Computed values

When a neutral O atom on P's site in clean InP(001)-2×4 with mixed dimers (2.77 nm² cell) is calculated with RPBE//r2SCAN+rVV10 (remark: r2SCAN+rVV10 missed its lab check), the segregation energy from the seventh atomic layer to the third atomic layer (negative if favourable) is -0.61 eV and the segregation energy L7 → L5 (negative = favourable) is -0.21 eV.